As2 Ga2 La1 Ni4 (space group I4/mmm) / r²SCAN / magnetic moment per atom: 0.00 μ_B/atom
Br4 Re1 (space group Cmmm) / r2SCAN+rVV10 / ρ: 5.98 g/cm3 / E_coh per atom: 3.13 eV atom⁻¹ / N(E_F): 0.199 per eV per atom; vs observed: Br4 Re1 (phase not stated): density = 5.47 g/cm³